Ba substituting for Sr in SrLa2Ag [P4mm] (1 in 8) was studied in BEEF-vdW, where its density of states within about 0.4 eV of the Fermi level equals 1.305 states/eV per atom.

Within DFT (PBEsol), the (001) facet of barium triselenide [Cmcm] (film thickness 14.6 Å) is found to have an ionization energy of 4.36 eV.